First-principles data

Calculations on the (100) surface of CoCuAl (space group P21/m) (3.8 Å film) with HSE06 hybrid DFT yield a magnetic moment of 0.59 μB per atom.
With r2SCAN meta-GGA, we obtain for the ordered CdS0.6Se0.4(010) surface (space group Imm2) (10.5 Å thin film) a calculated band gap of 1.83 eV.
Calculations on substitutional gold on the palladium site (AuPd) (10-fold site) in Pd6Ca2Sb (space group C2/m) (1/24 substitution) with r2SCAN meta-GGA yield a substitution energy of 0.12 eV.
Calculations on the neutral aluminum vacancy (VAl) in AlZr3O (space group Cmcm) (relative to the pure elements, supercell of 30 atoms) with r2SCAN meta-GGA yield a formation energy of 2.86 eV.
With r²SCAN+rVV10, we obtain for the neutral cobalt vacancy (VCo) (site 3 of 3) in NiCo3Ge8 (space group C2) (36 atoms per supercell) a density of states within about 0.4 eV of the Fermi level of 0.321 states/eV per atom.
Calculations on Y2CaO2 (space group I4/mmm) with r²SCAN+D3(BJ) yield a density of states within about 0.2 eV of the Fermi level of 0.525 states/eV per atom.
With HSE06 hybrid DFT, we obtain for substitutional zinc on the platinum site (ZnPt) in PtCaGe (space group Imm2) (1/8 substitution) a density of states within about 0.4 eV of the Fermi level of 0.239 states/eV per atom.
With DFT (PBEsol), we obtain for a neutral Ga vacancy (5-fold site) in Sr2Pt4Ga3As (space group C222) (30-atom cell) a density of states within about 0.4 eV of the Fermi level of 0.369 states/eV per atom.
With HSE06 hybrid DFT, we obtain for the (11-20) surface of CsRhSe2 (space group P-3m1) (11.6 Å film) an ionization energy of 3.48 eV.
Calculations on the scheelite-type ZnSrF4(001) surface (11.6 Å thin film) with MACE-MPA-0 (machine-learned potential) yield a surface energy of 0.43 J/m².
With HSE06 hybrid DFT, we obtain for a thin (001)-oriented layer of YbLiO2 (approx. thickness 7 Å, Y instead of the outermost Yb) (remark: 4f levels left out) an ionization energy of 5.56 eV.
With MACE-MPA-0+D3(BJ) (machine-learned potential), we obtain for the neutral indium vacancy (VIn) in AlGa3InP5 (space group P1) (relative to the pure elements, supercell of 40 atoms) a formation energy of 2.18 eV.
With DFT (PBEsol), we obtain for substitutional barium on the strontium site (BaSr) in Sr4As2Te (space group Fd-3m) (dopant: Ba, 3.12%) a calculated widest gap near the Fermi level of 1.157 eV and a calculated gap between filled and empty levels of 1.157 eV.
With r2SCAN meta-GGA, we obtain for substitutional gallium on the tin site (Ga_{Sn}) (site 2 of 3) in Sn3VS6Se2 (space group P2/m) (1/6 substitution) a density of states within about 0.4 eV of the Fermi level of 0.311 states/eV per atom, a spin polarisation near the Fermi level of 50.49 %, a net spin moment of the cell of 1.259 μB and a largest spin moment on one atom of 1.040 μB.
Calculations on the Ag2BaSiSe2Te2(110) surface (space group Fmm2) (10.9 Å thin film) with DFT (PBEsol) yield an ionization energy of 4.87 eV.
Calculations on substitutional chlorine on the tellurium site (ClTe) (site 3 of 4) in Zn3BeTe4 (space group P3m1) (1/16 substitution) with DFT (PBEsol) (remark: doubtful: the moment doesn't fit the electron count, so bands are partly filled on this k-mesh) yield a net spin moment of the cell of 0.557 μB and a largest spin moment on one atom of 0.046 μB.
Calculations on Pd18W2Mg3Li (space group I4mm) with r2SCAN meta-GGA yield a volume of 15.0 Å³ per atom.
Calculations on the neutral arsenic vacancy (VAs) in InB3P2As2 (space group Amm2) (relative to the pure elements, supercell of 72 atoms) with HSE06 hybrid DFT (remark: doubtful: it includes the strain energy of another functional's geometry) yield a formation energy of 0.13 eV.
Calculations on substitutional scandium on the titanium site (ScTi) in CdI2-type TiTe2 (1/9 substitution) with r²SCAN+D3(BJ) yield a substitution energy of -0.99 eV.
With r2SCAN meta-GGA, we obtain for the Cu2NiBa(11-20) surface (space group R-3m) (4.2 Å thin film) a mean distance to the nearest neighbour of 2.500 Å, a distance between the film's outermost nuclei of 2.368 Å and a shortest distance between two atoms of 2.302 Å.
Calculations on the neutral zinc vacancy (VZn) in Al3ZnSc2 (space group Pmm2) (36 atoms per supercell) with DFT-LDA yield a density of states within about 0.4 eV of the Fermi level of 0.564 states/eV per atom.
With r²SCAN+rVV10, we obtain for Se substituting for S in Sc2BiS (space group R-3m) (1 in 7) a substitution energy of 0.57 eV.
With r2SCAN meta-GGA, we obtain for the neutral germanium vacancy (VGe) (next to 3 Si and 1 Sn) in ordered Sn0.2Ge0.6Si0.2 (space group Cm) (30 atoms per supercell) a density of states within about 0.4 eV of the Fermi level of 0.204 states/eV per atom.
With N12, we obtain for an atomically thin sheet of ZrS2 (space group R-3m) (1L) an electron effective mass of 0.53 electron masses.